DFT results

W5Pt (Cmmm, #65)
functional: DFT (r2SCAN)
remark: without LO-TO splitting
ω_max(Γ): 202 cm^-1

MoCo2Al3 (P4/mmm, #123)
functional: PET-OMAD-S (machine-learned potential)
remark: without LO-TO splitting
ω_max(Γ): 402 cm^-1

NbNiCo4 (F-43m, #216), in the NbIrCo4 lattice
functional: DFT (PBEsol)
remark: without LO-TO splitting
ω_max(Γ): 386 cm^-1

HfPtCuZn (F-43m, #216)
functional: hybrid DFT (HSE06)
remark: without LO-TO splitting
ω_max(Γ): 165 cm^-1

Ca2CoO3 (P-3m1, #164)
functional: DFT (r2SCAN)
remark: doubtful: the run may have ended in a false, metastable or unconverged electronic or spin state; without LO-TO splitting
ω_max(Γ): 529 cm^-1

Si5C (P-6m2, #187), uniaxially strained by -1% along [1-100]
functional: MEAM (force field)
remark: without LO-TO splitting
ω_max(Γ): 854 cm^-1

TiCo2Si (Fm-3m)
functional: DFT (PBEsol)
remark: without LO-TO splitting
ω_max(Γ): 327 cm^-1

FrRb2TaO4 (I-42m)
functional: DFT (PBEsol)
remark: without LO-TO splitting
ω_max(Γ): 817 cm^-1